DFT results

1. Y2AuAl3 (No. 8): r2SCAN mean Bader basin volume (Y) 16.6 Å³, mean Bader basin volume (Au) 33.9 Å³, mean Bader basin volume (Al) 19.7 Å³
2. SrHTe (R3m): r2SCAN with spin–orbit coupling valence spin splitting 0.00 meV, conduction spin splitting 0.00 meV, conduction spin splitting coefficient α 0.10 eV Å
3. La3BiO7 (No. 63): HSE06 computed band gap 2.82 eV
4. La4Ga6O15 (Ima2): r2SCAN hole mass (along a) 7.4 m_e, hole mass (along b) 16 m_e, hole mass (along c) 26 m_e
5. Y2CuP2O (No. 12): r2SCAN with spin–orbit coupling valence spin splitting 0.00 meV, valence spin splitting coefficient α 0.00 eV Å, conduction spin splitting 0.00 meV, conduction spin splitting coefficient α 0.00 eV Å
6. NaPbAuS2 (No. 13): r2SCAN+rVV10 electron mass (along b) 0.26 m_e, electron mass (at 14° from the normal to the ab plane) 0.33 m_e, electron mass (at 14° from a) 0.45 m_e
7. Ni6SbTe2 (No. 107): r2SCAN interband ε2 (0.5 eV) 83, interband ε2 (0.75 eV) 62, interband ε2 (1 eV) 34, interband ε2 (1.25 eV) 30, interband ε2 (1.5 eV) 21, interband ε2 (2 eV) 12
8. V4Ga3Al2 (No. 12): r2SCAN (remark: metallic, and in good metals electrons carry most of the heat) bulk over shear modulus 1.56, longitudinal sound speed 5.95 km/s, transverse sound speed 3.49 km/s, mean sound speed 3.87 km/s, Debye temperature 473 K, minimum lattice thermal conductivity 1.2 W/(m K)
9. NaLiNH (No. 62): HSE06 computed least direct gap 2.21 eV, computed band gap with spin-orbit coupling 2.21 eV
10. Ta2Te (No. 129): r2SCAN+rVV10 plasma frequency 2.38 eV, rms Fermi velocity 2.32 ×10⁵ m/s, resistivity times mean free path 23.7 ×10⁻¹⁶ Ω m², lowest plasma frequency 1.68 eV, highest plasma frequency 2.66 eV, resistivity times mean free path along best axis 20.1 ×10⁻¹⁶ Ω m²
11. Mn6AlGe (No. 123): r2SCAN mean Bader basin volume (Mn) 13.4 Å³, mean Bader basin volume (Al) 11.0 Å³, mean Bader basin volume (Ge) 17.2 Å³
12. Tl3LaTm2Se6 (No. 12): r2SCAN+rVV10 volume 29.0 Å³/atom